RbNbB2O6 (Pmn21, no. 31) / r2SCAN / ω_LO,max 1529 cm^-1
K3Nb(O2)4 (I-42m, no. 121) / r2SCAN / ω_LO,max 896 cm^-1
Cs4CaNi3F12 (R-3m, no. 166) / r2SCAN+U and HSE06 / ω_LO,max 478 cm^-1
ScInSeS (R3m, no. 160) / r2SCAN / ω_LO,max 340 cm^-1
SrAsS3 (P21/c, no. 14) / r2SCAN and r2SCAN+rVV10 / ω_LO,max 460 cm^-1
HgTeO3 (P-1, no. 2) / r2SCAN / ω_LO,max 737 cm^-1
Sr2FeCrAsO3 (P4/nmm, no. 129) / r2SCAN and PBEsol+U / ω_LO,max 693 cm^-1
LaNiB3O7 (Cmme, no. 67) / r2SCAN+U and HSE06 / ω_LO,max 1349 cm^-1
Nd2Zr2O7 (Fd-3m, no. 227) / r2SCAN / ω_LO,max 667 cm^-1
orthorhombic CsPbBr3 (Pnma) / r2SCAN and r2SCAN+rVV10 / ω_LO,max 155 cm^-1
AgGaOS (P21/c, no. 14) / r2SCAN (remark: has imaginary modes) / ω_LO,max 687 cm^-1
Cu2ZrSe2S (C2/m, no. 12) / r2SCAN / ω_LO,max 339 cm^-1